First-principles data

formula  system  theory  site-projected net spin of p character (PAW sphere) [electrons]
alpha-GaN  substitutional Be on the Ga site, charge 0, spin 1/2, about C3v symmetry, nucleus: N with 3 Ga at 1.94 Å, with the most spin  hybrid DFT (HSE06)  0.513
sapphire (Al$_{2}$O$_{3}$)  La-O pair (La$_{Al}$–O$_{i}$), charge +2, spin 1, about C1 symmetry, nucleus: O with 1 O at 1.32 Å, 1 Al at 1.79 Å and 1 La at 2.52 Å, part of the defect, 3.96 Å from the atom with the most spin  hybrid DFT (HSE06)  0.444